[r2SCAN+rVV10] K2PdI4 (potassium tetraiodopalladate(II)) (I4/mmm): formation energy = -1.05 eV per atom
[r2SCAN meta-GGA] V2RhPd2Pt (Pmc2_1): formation energy = -0.39 eV per atom
[r2SCAN meta-GGA] PtSnGe (F-43m): formation energy = -0.32 eV per atom
[r2SCAN meta-GGA] La2PtCu3 (Pmm2): formation energy = -0.51 eV per atom